Simulation summary

compound, symmetry, case, method, theoretical largest eigenvalue gap in the neighborhood of the Fermi level [eV], theoretical E_gap (HOMO-LUMO) [eV], observed
aluminum arsenide, P42/mnm, "Se_As center, 1 in 16", WC, 1.201, 0.000, undoped AlAs (F-43m): band gap = 2.16 eV (approximate)